Computed values

| compound | symmetry | system | method | remark | result |
|---|---|---|---|---|---|
| monoclinic HfO2 | P21/c | Zr on Hf's site, charge 0, atom: Hf with 7 O at 2.04 to 2.25 Å, 4.0 Å from the defect | r2SCAN ΔSCF | such values missed their lab check, which had only other elements; the frozen core may make Hf's shifts 10 to 20% too large | Hf 4f core-level binding energy shift from the defect-free crystal -0.01 eV; initial-state term of ΔEB(Hf 4f) (defective minus perfect crystal) -0.01 eV; ΔEB(Hf 4f) due to final-state effects (vs. the pristine host) 0.00 eV |
| W(110) (clean surface) | - | reaction [C4H7O]* + HfCp2Me2 → Me* + [C4H7O]Hf(C5H5)2Me* (HfCp2Me2 = bis(cyclopentadienyl)dimethylhafnium) at a full inhibitor layer of butanal (bound by butanal → C4H7O* + ½ H2; 4.0 per nm²), less one molecule per cell,, in-plane cell area 1.48 nm² | r2SCAN+rVV10 | not checked against measurements | ETS relative to the separated reactants 0.23 eV; activation energy Ea referenced to the adsorbed state 1.17 eV; reaction energy to the adsorbed products, relative to the separated reactants -1.30 eV |
| hexagonal MoC | #187 | cobalt diffusion by exchange with a vacancy, substitutional on the Mo site, paired with a Mo vacancy, chemical potentials limited by the elemental phases or spontaneous vacancy formation, competing compounds neglected | PBEsol on r2SCAN geometries | the same calculation in r2SCAN missed its lab check; diffusion in real samples may be far faster | diffusion activation energy at the equilibrium vacancy concentration under Mo-rich conditions 9.04 eV; diffusion activation energy at the equilibrium vacancy concentration under C-rich conditions 8.59 eV |
| amorphous phase of In-Ga-Zn-O with 4:1:1 cation stoichiometry | - | O atom (bonded to 2 In and 2 Zn; 3.06 Å from the defect) at an O vacancy holding one H (charge +1; as H on metal; the missing O was bonded to 2 In, 1 Ga and 1 Zn; nearest metals In at 2.1 Å, Ga at 2.1 Å, In at 2.2 Å, Zn at 2.4 Å and Zn at 3.4 Å) | r2SCAN | such values missed their lab check; a learned potential made the glass | C_Q(¹⁷O) -1.26 MHz; EFG asymmetry parameter η 0.68 |
| gas-phase reaction [Ti(OEt)4]2 → 2 Ti(OEt)4 | - | - | a collision-limit estimate on r2SCAN-D4//PBE0-D3(BJ) | not checked against measurements; at the collision or kT/h limit | upper bound on log10(k∞/s⁻¹) at 400 °C 13.1 |
| amorphous Ta2O5 with 4.7 OH/nm² | - | reaction O-H* + HfCpCl3 → O-Hf(C5H5)Cl2* + HCl (HfCpCl3 = trichloro(cyclopentadienyl)hafnium), in-plane cell area 1.27 nm² | HSE06-D3(BJ)//r2SCAN+rVV10 | not checked against measurements; one patch of a glass that a learned potential made; other bonds change too; the slab has a lower form | reaction energy to the adsorbed products, relative to the separated reactants -1.58 eV; reaction energy to the fully separated products, referenced to the separated reactants -1.03 eV; desorption energy of the gaseous by-product 0.56 eV |
| gaseous SiF2 | - | - | PBE0-D3(BJ) | - | electric dipole moment 1.12 D; orbital energy of the HOMO, ε_HOMO -8.38 eV; calculated HOMO–LUMO energy gap 6.16 eV; zero-point vibrational energy (ZPVE) 12.2 kJ/mol; standard-state entropy at 298 K 257 J/(mol K) |
| atomic S adsorbed on bare CoSi2(111), ending in a Si-Co-Si trilayer | - | areal density of adsorbates: 0.91 nm⁻² | r2SCAN+rVV10 | a bond of the surface opens | shortest bond from adsorbate S to surface Si 2.34 angstrom |
| amorphous InGaZnO4 | - | O atom (bonded to 1 Ga and 2 Zn; 2.69 Å from the defect) at an O vacancy holding one H (charge +1; as H on metal; the missing O was bonded to 1 In, 1 Ga and 1 Zn; nearest metals Ga at 1.7 Å, Zn at 2.1 Å, In at 2.3 Å, Zn at 2.8 Å and Zn at 3.0 Å) | r2SCAN | such values missed their lab check; a learned potential made the glass | C_Q(¹⁷O) 2.47 MHz; EFG asymmetry parameter η 0.72 |
| aqueous conversion of [TaF4(OH)(H2O)] (octahedral, singlet) to [TaF4(OH)(H2O)2] (capped trigonal prismatic, singlet) | - | balanced with H2O(l) | PBE0-D3(BJ)/SMD//B3LYP-D4 with no outer waters | not checked against measurements | standard free energy change ΔG° at 25 °C 27.8 kJ/mol |
| amorphous In-Ga-Zn oxide (In:Ga:Zn = 4:2:3) | - | O atom (bonded to 2 In and 2 Ga; 3.20 Å from the defect) at an O vacancy holding one H (charge -1; as H on metal; the missing O was bonded to 1 In, 1 Ga and 2 Zn; nearest metals In at 1.4 Å, In at 2.1 Å, In at 2.1 Å, Zn at 3.0 Å and Ga at 3.4 Å) | r2SCAN | such values missed their lab check; a learned potential made the glass; metals trap two of the electrons, and in HSE06 such forms are almost never as stable as charge +1 | C_Q(¹⁷O) 2.32 MHz; EFG asymmetry parameter η 0.46 |
| calcium and zirconium co-doped GaN, hexagonal BN-like polymorph with planarity enforced, 16.7% and 16.7% of cation sites respectively | - | 0 GPa, Ga32Ca8Zr8N48 quasirandom supercell, single configuration | r2SCAN+rVV10 | not checked against measurements | a lattice parameter 3.500 angstrom; c-axis lattice constant 4.691 angstrom |
| cubic Y2O3 | #206 | hydrogen–hydrogen complex (H(i)–H(i)), charge 0, atom: Y with 6 O at 2.18 to 2.64 Å, 3.6 Å from the defect | HSE06 ΔSCF on r2SCAN geometries | such values missed their lab check, which had only other elements | yttrium 3d core-electron binding energy minus its value at the same site in the defect-free lattice 0.40 eV; Y 3d core-level shift with respect to the site-averaged pristine bulk value 0.37 eV |
| adsorbed HF on Ru(0001) | - | - | rev-vdW-DF2 | - | adsorption-induced change in zero-point energy 0.02 eV; q_Bader(ads) -0.06 e; adsorbate-induced work function change, one adsorbate per 1.02 nm² 0.02 eV; upper end of the adsorbate's harmonic vibrational spectrum 3477 cm-1 |
| cubic Si | #227 | compressed along the [110] axis, cell otherwise free to relax | HSE06 on r2SCAN geometries | on a coarse k-mesh that may miss the band edges | bandgap at the r2SCAN peak stress 0.00 eV |
| Mo(110) (clean surface) | - | reaction [C4H9S]* + TaCl5 → Cl* + [C4H9S]TaCl4* at a full inhibitor layer of butanethiol (bound by BuSH → C4H9S* + ½ H2; 5.9 per nm²), less one molecule per cell,, in-plane cell area 1.54 nm², pressure of the gas 10 Pa | transition-state theory on rev-vdW-DF2//r2SCAN+rVV10 | not checked against measurements; from a constrained structure, not a true saddle; the top may be a constrained point on the way into the layer; with estimated vibrations | log10 of the reaction probability per surface collision at 400 °C -11.1 |
| 4H-SiC | #186 | Ge(i) migration, path: the lowest for long-range travel within one plane, charge +2 | HSE06 | a rival form or path lies close; not checked against measurements | lowest principal component of the activation elastic dipole tensor, transition state minus the orientation average of the ground state (positive if the crystal expands) -3.5 eV; middle eigenvalue of ΔP = P_saddle − ⟨P_ground state⟩, with ⟨ ⟩ the average over orientations (positive for lattice expansion) -0.1 eV; max. principal value of the migration dipole tensor, transition state minus orientational average of the ground state (> 0 for expansion) 10.6 eV |
| an isolated pair of neutral Ca and Tc atoms | - | lowest electronic state found, spin-unrestricted | scalar-relativistic r2SCAN | - | twice the total spin projection (2S_z) at 0.25 Å 3; twice the total spin projection (2S_z) at 0.3 Å 3; twice the total spin projection (2S_z) at 0.35 Å 5; twice the total spin projection (2S_z) at 0.4 Å 1; twice the total spin projection (2S_z) at 0.45 Å 1; twice the total spin projection (2S_z) at 0.5 Å 1 |
| dissociative electron attachment to gas-phase NbFCl yielding F⁻ and NbCl | - | - | ωB97M-V//ωB97X-D3(BJ) | not checked against measurements | minimum energy thermochemically required for the reaction at 0 K 3.10 eV |
| a-Si3N4 | - | reaction Si-N + HF → Si-F + H-N of one molecule with one Si-N bond, one bond selected for low ETS, r = 1.78 Å, CN(attacked Si) = 4 N, CN(leaving N) = 3 Si, θ(Si–N–Si) = 116° and 125° relative to the bond | r2SCAN+rVV10 | this method missed its lab check on reaction energies; a learned potential made the glass; the attacked bond doesn't fully break | net reaction energy E_rxn (reference: molecule in vacuum and empty glass matrix, negative values favorable) -0.44 eV |
| NiSi | Pnma | dissolved Co, rich limits set by the pure elements or spontaneous vacancies, ignoring other compounds | optB86b-vdW on r2SCAN geometries | the same calculation in r2SCAN missed its lab check | equilibrium Ea for Ni-vacancy-assisted diffusion from the ground-state site, Ni-rich 4.44 eV; equilibrium activation energy Q for diffusion via Ni vacancies in the Si-rich limit, measured from its lowest-energy site 3.46 eV |
| clean Si0.75Ge0.25(001)-(2×1) strained to Si (−1.0%) | - | reaction AsH3(g) → AsH2* + H* (dissociative adsorption) at the two atoms of one dimer (bare Si and bare Si), in-plane supercell area 2.36 nm² | rev-vdW-DF2//r2SCAN+rVV10 | not checked against measurements; one random arrangement of the alloy | binding energy before reaction (negative if bound) -0.83 eV; reaction energy from separated reactants to product -2.20 eV |
| Mo_3 adsorbed on F-covered α-cristobalite SiO2(101) (4.9 F/nm²) | - | most stable three-dimensional or standing geometry | r2SCAN+rVV10 | - | shortest intracluster Mo–Mo distance 2.12 angstrom; minimum distance to surface F atoms 2.67 angstrom; sum of the Bader charges of the cluster atoms 0.18 e; cluster-projected net spin moment, Hirshfeld scheme 2.0 μB; adhesion energy relative to the free cluster frozen in its supported geometry (positive = bound) 0.57 eV |
| surface step CH3CH2OH* + Cl* → CH3CH2O* + HCl* on an Rh(111) slab carrying 6.0 preadsorbed Cl atoms per nm² | - | slab cell with a surface area of 1.01 nm² | harmonic transition-state theory on r2SCAN+rVV10//rev-vdW-DF2 | the same calculation in rev-vdW-DF2 missed its lab check on clean surfaces' barriers; the slab's lower magnetic state isn't used | base-10 logarithm of the per-site forward rate constant in s⁻¹ at 200 °C and unit coverages -6.0; base-10 logarithm of the per-site forward rate constant in s⁻¹ at 300 °C and unit coverages -2.9; base-10 logarithm of the per-site forward rate constant in s⁻¹ at 400 °C and unit coverages -0.7; log10 of the reverse rate constant in s⁻¹ at 300 °C, per site at unit coverages 5.9 |
| gas-phase dissociation Mo(NtBu)2(NH2)⁻ → Mo(NtBu)(NH2)⁻ + NtBu | - | - | ωB97M-V//ωB97X-D3(BJ) | not checked against measurements | fragmentation energy at 0 K 4.98 eV |
| formation of GeH(OH)(GeH3)2 and SiH4 from H2O and GeH(GeH3)2(SiH3) in aqueous solution | - | undissociated species, c = 1 mol/L, pure H2O as implicit solvent only | ωB97M-V/SMD//B3LYP-D4 | checked against only a few measurements | ΔG_rxn at 25 °C 0.7 kJ/mol; reaction electronic energy 19.9 kJ/mol |
| aqueous Si(OH)3-OPO(OH)2 + H2O reaction (Si–O cleavage, cluster model of phosphosilicate glass) | - | associative mechanism, in pure water, 3 extra water molecules treated explicitly | r2SCAN-D4/SMD//B3LYP-D4 | this method missed its lab check; the change with temperature is unreliable | per-bond log10 TST rate (rate in s⁻¹) in water alone at T = 80 °C 6.2; per-bond log10 TST rate (rate in s⁻¹) in water alone at T = 160 °C 7.4 |
| structure with 2 atomic layers of bcc molybdenum (110) sandwiched between fcc rhodium (111) leads | - | stack listed bottom to top, 6:5:6 surface unit cells, maximum strain 3%, twist between close-packed rows of successive crystals 19° then 19°, leads twinned | r2SCAN + Landauer transport | this method missed its lab check on sharp joins of pure metals; an idealized interface; it has moments that may be an artifact | Sharvin-corrected specific resistance 1.09 fΩ m²; mean probability of electron backscattering at the interface 70.9 %; Landauer conductance per unit area 0.6528 ×10¹⁵ S/m² |
| (Ga, Ta) co-doped monoclinic HfO2 (P21/c) with 12.5% Ga and 12.5% Ta on the cation sites | - | 0 GPa, Hf24Ga4Ta4O64 quasirandom supercell, single configuration | HSE06 on r2SCAN+rVV10 geometries | not checked against measurements | offset of the highest occupied level from that of the polar Pca2_1 phase, aligned at the anions 0.01 eV; lowest unoccupied level relative to that of the polar Pca21 phase, aligned at the anions -0.26 eV |
| the gas-phase dissociative ionization e⁻ + NH2I → NHI + H⁺ + 2 e⁻ | - | - | r2SCAN-D4//ωB97X-D3(BJ) | not checked against measurements | minimum energy thermochemically required for the reaction at 0 K 17.39 eV |
| an isolated pair of neutral Te and Hf atoms | - | lowest electronic state found, spin-unrestricted | scalar-relativistic PBE0 | unlike r2SCAN's | twice the total spin projection (2S_z) at 0.4 Å 2 |
| bare RuAl(110) | - | surface Al atom (bonded to 6 Ru and 2 Al, and to O of the adsorbate; 0.1 Å above the adsorbate-free surface's top heavy atom) beside intact adsorbed Ti(OMe)4, coverage 1.00 per nm² | PBEsol ΔSCF on r2SCAN+rVV10 geometries | its lab check passed, but had no case like this; its calibration, in a metal, may not carry over | Al 2p3/2 core-electron binding energy (CEBE) from EF on a scale anchored to one measured line 72.28 eV |